{"compound": "monoclinic (P21/c) ZrO2 with Te on 12.5% of the cation sites", "system": "stress-free, one quasi-random Zr28Te4O64 cell", "method": "r2SCAN+rVV10", "mean Bader net atomic charge on tellurium [e]": 2.49, "mean Bader net atomic charge on zirconium [e]": 2.68, "mean Bader net atomic charge on oxygen [e]": -1.33}
{"compound": "antipolar o-Hf₀.₅Zr₀.₅O₂ (Pbca) with Te substituted at 6.25% of the cation sites", "system": "stress-free, one quasi-random Hf15Zr15Te2O64 cell", "method": "r2SCAN+rVV10", "mean Bader net atomic charge on tellurium [e]": 2.48, "mean Bader net atomic charge on hafnium [e]": 2.73, "mean Bader net atomic charge on zirconium [e]": 2.69, "mean Bader net atomic charge on oxygen [e]": -1.35}
{"compound": "P21/c monoclinic phase of HfO₂ with Te dopants occupying 3.12% of cation sites", "system": "stress-free, one quasi-random Hf31TeO64 cell", "method": "r2SCAN+rVV10", "mean Bader net atomic charge on tellurium [e]": 2.50, "mean Bader net atomic charge on hafnium [e]": 2.72, "mean Bader net atomic charge on oxygen [e]": -1.36}
{"compound": "P21/c monoclinic phase of HfO₂ with Te dopants occupying 12.5% of cation sites", "system": "stress-free, one quasi-random Hf28Te4O64 cell", "method": "r2SCAN+rVV10", "mean Bader net atomic charge on tellurium [e]": 2.49, "mean Bader net atomic charge on hafnium [e]": 2.73, "mean Bader net atomic charge on oxygen [e]": -1.35}